Computed values

We ran r²SCAN+rVV10 on a 5-layer stack of WSe2 in AbA BcB AbA BaB CbC stacking (stacking written from the bottom layer up, anion sites capitalized) and found that its lattice constant (fixed at the monolayer value) is 3.303 Å. When a 4-layer stack of BN in Ab Bc Ca Ab stacking (stacking written from the bottom layer up, anion sites capitalized) is calculated with r²SCAN+rVV10, the lattice constant (fixed at the monolayer value) is 2.498 Å, the Δφ (electrostatic potential in vacuum, above minus below) is 362.4 mV and the 2D polarization Pz (+z upward, normal to the layers) is 3.209 pC/m. When a 5-layer stack of MoS2 in AbA BcB CaC AbA CaC stacking (sites lettered from the bottom, anions in capitals) is calculated with optB86b-vdW (remark: not checked against measurements), the lattice constant (fixed at the monolayer value) is 3.161 Å, the interlayer E_bind (per interface) is 25.23 meV/Å^2, the Δφ (electrostatic potential in vacuum, above minus below) is -119.2 mV and the 2D polarization Pz (+z upward, normal to the layers) is -1.055 pC/m. When a 5-layer stack of WS2 in AbA BaB AcA BaB AbA stacking (sites lettered from the bottom, anions in capitals) is calculated with LDA (remark: not checked against measurements), the lattice constant (fixed at the monolayer value) is 3.131 Å, the Δφ (electrostatic potential in vacuum, above minus below) is 0.0 mV and the 2D polarization Pz (+z upward, normal to the layers) is 0.000 pC/m.